Computed values

Within HSE06, Co on the Ti site (Co_{Ti}) in tetragonal strontium titanium trioxide in I4/mcm (charge -1, spin 2, about C1 symmetry, nucleus: Ti with 6 O at 1.84 to 2.04 Å, 3.87 Å from the atom with the most spin, mean of 3 alike) (remark: hardly checked against measurements for such a metal; the ground state is unsure; some of the distortion may be the host's own) is found to have a ⁴⁷Ti hyperfine matrix eigenvalue with the smallest absolute value of -1.37 MHz, a principal value of A(⁴⁷Ti) with the second-largest magnitude of -1.39 MHz, a largest-magnitude principal value of the ⁴⁷Ti hyperfine tensor of -2.19 MHz and a core correction A_1c to the isotropic ⁴⁷Ti HFCC of 0.17 MHz.